Task: estimate the DFT-r2SCAN result for ScBO3 (space group Cmcm).
Answer: shear modulus 64 GPa and Young's modulus 169 GPa

Q: What does r2SCAN+rVV10 give for Ti3Nb9AlSb3 (titanium niobium aluminum antimonide) (space group R3)?
A: The shear modulus is 55 GPa and the Young's modulus is 148 GPa.